Simulation summary

Crystal	Case	Method	Remark	Result
amorphous SiO2 with 4.1 OH per nm²	reaction [C2H3O2]* + Hf(NEtMe)4 → NEtMe* + [C2H3O2]Hf(NEtMe)3 (Hf(NEtMe)4 = tetrakis(ethylmethylamido)hafnium) at a full inhibitor layer of acetic acid (bound by AcOH + OH* → C2H3O2* + H2O; 3.4 per nm²), less one molecule per cell,, 1.45 nm² cell, gas at 10 Pa	transition-state theory on ωB97M-V//r2SCAN+rVV10	not checked against measurements; from a constrained structure, not a true saddle; one patch of a glass that a learned potential made; the slab has a lower form; with estimated vibrations	common logarithm of the forward reaction rate coefficient (per second, from the adsorbed state) at 250 °C 8.7
unterminated a-InGaZnO₄ slab	etch step CF3I(g) → CF3 (on 1 O) + I (on 2 Zn) (CF3I breaking its C-I bond), cell area 1.16 nm²	transition-state theory on rev-vdW-DF2//r2SCAN+rVV10	not checked against measurements; one patch of a glass that a learned potential made	log₁₀ of the barrier-crossing rate (s⁻¹ per free site) from the gas phase at 250 °C and 1 Torr -5.5; log₁₀ of the barrier-crossing rate (s⁻¹ per free site) from the gas phase at 600 °C and 1 Torr -2.6; decadic logarithm of the barrier-crossing rate constant in s⁻¹ from the adsorbed state at 25 °C -13.8; decadic logarithm of the barrier-crossing rate constant in s⁻¹ from the adsorbed state at 250 °C -2.5; decadic logarithm of the barrier-crossing rate constant in s⁻¹ from the adsorbed state at 600 °C 3.6